Computed values

Formula, Theory, Remark, Allen–Feldman (AF) thermal conductivity at room temperature [W m-1 K-1], Thermal diffusivity (300 K) [mm²/s]
glassy Ge₃₆Sb₁₆Te₃₁Se₁₇, r2SCAN+rVV10, a learned potential made the glass; this method failed its lab check; its conductivities tend to be low, 0.168, 0.127
"glassy Si₆₂C₃₈ (at.%, density 2.430 g/cm³)", r2SCAN+rVV10, a learned potential made the glass; this method failed its lab check; its conductivities tend to be low, 0.889, 0.486
glassy Ge₁₆Te₅₀S₃₄, r2SCAN+rVV10, a learned potential made the glass; the alloy has partly unmixed; this method failed its lab check; its conductivities tend to be low, 0.132, 0.110
amorphous Si54Mg26Ti20 oxide, r2SCAN+rVV10, a learned potential made the glass; this method failed its lab check; its conductivities tend to be low, 1.01, 0.474
glassy (HfO₂)₀.₅₇₁(Nb₂O₅)₀.₂₃₈(La₂O₃)₀.₁₂₂(SiO₂)₀.₀₆₈, r2SCAN+rVV10, a learned potential made the glass; this method failed its lab check; its conductivities tend to be low, 0.749, 0.327
glassy (SiO₂)₀.₇₁₁(Al₂O₃)₀.₁₁₁(TiO₂)₀.₁₇₈, r2SCAN+rVV10, a learned potential made the glass; this method failed its lab check; its conductivities tend to be low, 0.937, 0.503
amorphous As22In18Se60, r2SCAN+rVV10, a learned potential made the glass; this method failed its lab check; its conductivities tend to be low, 0.170, 0.122
glassy (Al₂O₃)₀.₄₀₃(ZrO₂)₀.₅₆₁(Ta₂O₅)₀.₀₃₆, r2SCAN+rVV10, a learned potential made the glass; this method failed its lab check; its conductivities tend to be low, 1.10, 0.440
glassy Si₀.₅₈La₀.₂₅Al₀.₁₇O₀.₈₀₄N₀.₆₅₈, r2SCAN+rVV10, a learned potential made the glass; this method failed its lab check; its conductivities tend to be low, 0.815, 0.403
glassy (HfO₂)₀.₈₁(Ta₂O₅)₀.₁₉, r2SCAN+rVV10, a learned potential made the glass; this method failed its lab check; its conductivities tend to be low, 0.804, 0.321
amorphous La72Al28 oxide, r2SCAN+rVV10, a learned potential made the glass; this method failed its lab check; its conductivities tend to be low, 0.730, 0.345
amorphous Si70Sr30 oxynitride with 18% N, r2SCAN+rVV10, a learned potential made the glass; this method failed its lab check; its conductivities tend to be low, 0.717, 0.378
glassy Sb₅₄Te₄₆, r2SCAN+rVV10, a learned potential made the glass; this method failed its lab check; its conductivities tend to be low, 0.171, 0.146
glassy (SiO₂)₀.₇₈₉(Al₂O₃)₀.₀₈₁(SrO)₀.₁₃, r2SCAN+rVV10, a learned potential made the glass; this method failed its lab check; its conductivities tend to be low, 0.887, 0.484
glassy Si₀.₆₅Sr₀.₂₁Al₀.₁₄O₀.₈₆N₀.₅₇₃, r2SCAN+rVV10, a learned potential made the glass; this method failed its lab check; its conductivities tend to be low, 0.795, 0.410
amorphous Sn75Ga13Zn12 oxide, r2SCAN+rVV10, a learned potential made the glass; this method failed its lab check; its conductivities tend to be low, 0.816, 0.328
glassy (HfO₂)₀.₆₄₉(Sc₂O₃)₀.₁₅₅(Al₂O₃)₀.₁₂₈(La₂O₃)₀.₀₆₈, r2SCAN+rVV10, a learned potential made the glass; this method failed its lab check; its conductivities tend to be low, 0.845, 0.344
glassy (TiO₂)₀.₄₅₁(La₂O₃)₀.₂₂(HfO₂)₀.₃₂₉, r2SCAN+rVV10, a learned potential made the glass; this method failed its lab check; its conductivities tend to be low, 0.785, 0.332
glassy (In₂O₃)₀.₂₃₅(SnO₂)₀.₄₄₄(ZnO)₀.₃₂₁, r2SCAN+rVV10, a learned potential made the glass; this method failed its lab check; its conductivities tend to be low, 0.792, 0.314
amorphous Ge7Te54S39, r2SCAN+rVV10, a learned potential made the glass; this method failed its lab check; its conductivities tend to be low, 0.141, 0.115
glassy La₀.₃₆Si₀.₃₄Al₀.₃O₁.₃₂N₀.₂₃₃, r2SCAN+rVV10, a learned potential made the glass; this method failed its lab check; its conductivities tend to be low, 0.728, 0.360
glassy Ge₂₇Si₄₂Te₅Se₂₆, r2SCAN+rVV10, a learned potential made the glass; this method failed its lab check; its conductivities tend to be low, 0.247, 0.166
amorphous Hf70Si30 oxynitride with 50% N, r2SCAN+rVV10, a learned potential made the glass; this method failed its lab check; its conductivities tend to be low, 0.708, 0.306
glassy Si₀.₈₁La₀.₁₉O₁.₄₈₂N₀.₂₈₂, r2SCAN+rVV10, a learned potential made the glass; this method failed its lab check; its conductivities tend to be low, 0.762, 0.415